Formula  System  Theory  Rise of the HfF3 (at 10.26 fs) [Å]  Rise of the HfF3 (at 21.46 fs) [Å]  Rise of the HfF3 (at 33.05 fs) [Å]  Rise of the HfF3 (at 47.65 fs) [Å]  Rise of the HfF3 (at 61.62 fs) [Å]  Rise of the HfF3 (at 76.5 fs) [Å]
rearranged form of bare monoclinic HfO2(001), then modified (O replaced by 2 F: 2.8 per nm²)  recoil ejection of HfF3 from the surface, kick along the outward normal to the group HfF3 as a whole with ligands that it shared with its neighbours, which has 4 Hf-O and 3 F-Hf bonds to the surface and whose Hf lies 1.60 Å below the highest atom, 1.06 nm² cell at 0 K, one trajectory after a recoil of 30.52 eV  r2SCAN molecular dynamics  0.50  1.02  1.51  2.07  2.58  3.07